DFT results

Crystal & Symmetry & System & Functional & Result \\
\hline
Ca3PtZn2 & Pnma & (201) surface & r²SCAN & surface energy 0.64 J/m2 \\
ScPt2Si & Cmcm & - & the bands' velocities (r2SCAN, with PBEsol's spin-orbit correction) & plasma energy in r2SCAN 3.54 eV \\